- hydroxylated monoclinic ZrO2(-111), with 4.5 bridging OH per nm², Zr atom (in C3H9NOZr; bonded to N and O, and to 3 O of the surface) of the adsorbed product of the step (O)2Zr(NEtMe)2* + H2O → (O)2Zr(NEtMe)(OH)* + HNEtMe (earlier: Zr(NEtMe)4 binds at O-H and loses NEtMe as HNEtMe, then the grafted group loses NEtMe as HNEtMe to another O-H), coverage 0.75 per nm²: r2SCAN+rVV10 (remark: the product may have lower forms) bond distance R(Zr–N) 2.05 Å, bond distance R(Zr–O) 2.26 Å, smallest r(Zr–O) to a substrate atom 1.90 Å, longest Zr–O bond length to the surface 2.30 Å, height relative to the topmost heavy atom of the surface before adsorption 1.0 Å